Calculated properties

Task: estimate the optB88-vdW result for a neutral P vacancy in Pa3P4 (I-43d) (28-atom cell).
Answer: DOS near E<sub>F</sub> (about ±0.4 eV) 1.631 states/eV per atom

Q: What does r2SCAN give for BaAsP2 (P-1)?
A: The directionally averaged hole effective mass (harmonic mean) is 0.665 m0, the polycrystalline shear modulus in the Voigt-Reuss-Hill approximation is 24.26 GPa, the isotropic Young's modulus in the Voigt–Reuss–Hill (VRH) scheme is 61.38 GPa, the BaP<sub>3</sub>–BaAs<sub>3</sub> mixing energy (C2/m endmembers as reference) is 12.33 meV atom⁻¹, the ν<sub>VRH</sub> is 0.265 and the longitudinal acoustic velocity (polycrystalline average) is 4.166 km s⁻¹.

Task: estimate the HSE06 result for the Mg<sub>Au</sub> defect in Sn<sub>4</sub>AuPd<sub>6</sub>Cu (No. 164) (1 out of 4) (remark: doubtful).
Answer: ΔE<sub>sub</sub> -1.13 eV

Task: estimate the PBEsol result for the AgCa<sub>5</sub>(100) surface (No. 12) (12.1 Å thick film).
Answer: γ<sub>surf</sub> 0.53 J/m2